{"compound": "HoFeB4", "space_group": "Pbam, No. 55", "method": "r2SCAN", "remark": "4f moments left out", "energy of antiparallel relative to parallel spins with identical cell and atomic positions [meV per magnetic atom]": -3.1, "change in the magnetic energy difference (antiparallel minus parallel) per 1% volume increase [meV per magnetic atom]": 0.77, "local moment size ratio mFM/m_AFM": 1.01, "volume change on going from antiparallel to parallel spin order [%]": 0.11}
{"compound": "chalcopyrite MgSnAs2", "space_group": "I-42d, No. 122", "method": "r2SCAN", "E_rel (α-NaFeO2 type) [meV/atom]": 183}
{"compound": "lithium carbodiimide (Li2CN2)", "space_group": "I4/mmm, No. 139", "method": "diffusion Monte Carlo on cohesion (with LDA's fixed nodes)", "E_coh (DMC) [eV per atom]": 4.83}
{"compound": "HfCo2B2", "space_group": "I4/mmm, No. 139", "method": "r2SCAN", "bulk modulus K [GPa]": 262}
{"compound": "Rb3Ag3Sb2", "space_group": "R-3m, No. 166", "method": "HSE06", "calculated minimum direct band gap [eV]": 1.91}
{"compound": "HfZr5N4", "space_group": "R-3m", "method": "r2SCAN", "volume per atom [Å3/atom]": 14.4}
{"compound": "AlTa3O9", "space_group": "C2/c, No. 15", "method": "r2SCAN", "net magnetization [μB per atom]": 0.00}
{"compound": "Mn3Al2B2 (101)", "space_group": "Cmmm, No. 65", "method": "r2SCAN", "work function Φ [eV]": 4.65}